Simulation summary

## ordered PbSi1.5Ge2.5 (C2, No. 5)
PBEsol results
density of electronic states g(E) within roughly 0.4 eV on either side of the Fermi level: 0.070 states/eV per atom